With PBE0-D3(BJ)//ωB97X-D3(BJ), we obtain for the gas-phase dissociative ionization e⁻ + IrCp(CO)(PMe3) → IrCp(CO) + PMe3⁺ + 2 e⁻ (remark: not checked against measurements; a ground state's spin is unsure) a thermochemical threshold energy at 0 K of 10.77 eV.

With HSE06-D3(BJ)//r²SCAN+rVV10, we obtain for the reaction GeH4(g) + H* → GeH3* + H2(g) (exchange with a surface group; the molecule's Ge atom gives one of its own H atoms to the leaving group, and takes the surface's) at a surface Ge atom next to Ge on Si(001)-2x1:H (2.36 nm² cell) (remark: not checked against measurements; a lower path may exist) an activation barrier (from the adsorbed state) of 2.15 eV, a transition-state energy (relative to the separated reactants) of 1.86 eV, a reverse barrier (from the adsorbed products) of 2.44 eV and an overall barrier (largest rise from any state to a later one, desorption included) of 2.15 eV.

Calculations on a surface W atom (bonded to 10 W, and to Cl and Ta of the adsorbate; 0.1 Å above the adsorbate-free surface's top heavy atom; one of 3 alike) beside reacted TaCl5 (split into Cl4Ta (on W) and Cl (on W)) on bare W(110) (coverage 0.88 per nm²) with RPBE ΔSCF on r²SCAN+rVV10 geometries (remark: its lab check passed, but had no case like this; other products may be lower) yield a core-level W 4f7/2 binding energy (from the Fermi level, calibrated to one measured line) of 31.37 eV and a core-level W 4f7/2 binding-energy shift (relative to the substrate's own line) of -0.02 eV.

Calculations on the aqueous cleavage of the Si-O bond of SiF3-OSiH3 (a cluster model of SiO2) by HF with H3O⁺ (3 further explicit waters, etchant at 1 mol/L, its parts already together, an alternative to the lowest path found, associative path) with r²SCAN-D4/SMD//B3LYP-D4 (remark: this method missed its lab check) yield a Gibbs energy barrier at 25 °C (largest rise from the reactants or any minimum reached first) of 47.5 kJ/mol.